formula	symmetry	system	method	remark	result
amorphous In-Zn mixed oxide with a molar In-to-Zn ratio of 1:2	-	Zn atom (bonded to 4 O at 1.98 to 2.11 Å), defect-free, quenched sample 2	HSE06 on r2SCAN geometries	such values missed their lab check; a learned potential made the glass	⁶⁷Zn quadrupolar coupling constant C_Q 26.3 MHz
elementary step SiHCl* → SiH* + Cl* on the Si-terminated (011) surface of PtSi (axes b < a < c)	-	-	RPBE//rev-vdW-DF2	not checked against measurements	ΔE of reaction with adsorbates at infinite separation -0.37 eV
β-Si3N4	P63/m	Re on Si's site, net spin 0 μB at charge -1 and 1 μB at charge -2, in a metastable form at charge -1	r2SCAN	one charge is never the lowest (negative U)	offset ΔQ of the potential energy curve minima for charge states -1 and -2 2.42 amu^½ Å; maximum displacement of any atom between the q = -1 and q = -2 geometries 0.16 angstrom
the gas-phase dissociative electron attachment e⁻ + Ir(allyl)(CO)3 → Ir(CO)3⁻ + allyl	-	-	r2SCAN-D4//ωB97X-D3(BJ)	not checked against measurements	E<sub>th</sub> (thermochemical, 0 K) -0.09 eV
HCl adsorbed on bare α-quartz SiO2(0001), closed by siloxane bridges	-	coverage 0.70 per nm², intact	r2SCAN+rVV10	-	surface deformation energy 0.00 eV; adsorbate deformation energy 0.00 eV; interaction energy of adsorbate and substrate frozen in their adsorbed geometries -0.21 eV; adsorption energy contribution from nonlocal vdW correlation -0.09 eV; ΔZPVE upon adsorption 0.03 eV; maximum adsorbate vibrational wavenumber (harmonic approximation) 2915 cm⁻¹
reaction Cu(P(CH3)3)(acac)(g) + 34 Al(CH3)2Cl(g) → CuAl2(s) + 15 AlH(CH3)2(g) + 17 Al(CH3)Cl2(g) + P(CH3)3(g) + CH2CCHCCH(g) + 3/2 C2H2(g) + 2 CO(g) + 16 CH3(g)	-	acac: acetylacetonate	optB88-vdW//rev-vdW-DF2	this method missed its lab check, putting depositions too far uphill	ΔE<sub>el</sub> for the reaction 50.08 eV; reaction free energy at 200 °C with each gas at 1 bar 34.47 eV; reaction free energy at 300 °C with each gas at 1 bar 31.96 eV; reaction free energy at 400 °C with each gas at 1 bar 29.41 eV
amorphous Al2O3 with 7.2 OH per nm²	-	surface Al atom (bonded to 2 O, and to 2 F of the adsorbate; 0.5 Å below the adsorbate-free surface's top heavy atom) beside reacted F2 (split into 2 × F (on Al)), coverage 0.90 per nm²	r2SCAN ΔSCF on r2SCAN+rVV10 geometries	its lab check passed, but had no case like this; one small patch, and a learned potential made the glass; the surface is metastable, as it has a lower form; other products may be lower	Al 2p3/2 chemical shift referenced to the substrate's own Al 2p3/2 line 0.90 eV; initial-state contribution to the Al 2p3/2 core-level shift relative to the substrate peak 0.07 eV; final-state (screening) contribution to the Al 2p3/2 binding energy shift from the substrate line 0.83 eV
the gas-phase dissociative electron attachment e⁻ + SiH(SH) → SiH + SH⁻	-	-	PBE0-D3(BJ)//ωB97X-D3(BJ)	not checked against measurements	E<sub>th</sub> (thermochemical, 0 K) 1.62 eV